Simulation summary

| Crystal | System | Functional | Greatest force pulling the C back [eV/Å] | Rise of the C at the greatest force [Å] | Angle of its flight from the normal (as the C comes clear) [degrees] | Kinetic energy of its lateral motion (as the C comes clear) [eV] | Kinetic energy of the slab (as the C comes clear) [eV] | Largest displacement in the slab (as the C comes clear) [Å] |
|---|---|---|---|---|---|---|---|---|
| uncovered TaC(100) substrate | recoil ejection of C from the surface, outermost C atom with 5 C-Ta bonds to the surface, 9.255 eV recoil along the outward surface normal, 0.79 nm² cell, 0 K, single trajectory | r2SCAN molecular dynamics | 4.25 | 1.43 | 0 | 0.00 | 0.63 | 0.12 |